DFT results

Si(100)-(2×1), with one H on each dimer atom, band of the torsion of CH3 bonded to C (2 modes per cell) at the reacting site after the step Si-H* + Mo(NtBu)2(NMe2)2 → Si-Mo(NtBu)2(NMe2)* + HNMe2, 1.2 nm² cell by rev-vdW-DF2 (remark: not checked against measurements; the product may have lower forms) => infrared band strength per cell for out-of-plane polarisation 0.0 km/mol
Si2Cl6 on fluorinated r-TiO2(110) with terminal and bridging F densities of 5.2 and 5.2 nm⁻², coverage 0.87 per nm², reacted: split into 2 × SiFCl3 (with F from the surface, unbound), 1 Si-Si bond opened by r2SCAN+rVV10 (remark: not checked against measurements; electrons probably enter the slab's conduction band, so it's sensitive to the cell and method; depends on the slab's thickness; the surface is metastable, as it has a lower form; other products may be lower) => adsorption energy of the reacted state relative to the gas-phase molecule (negative if exothermic) -2.70 eV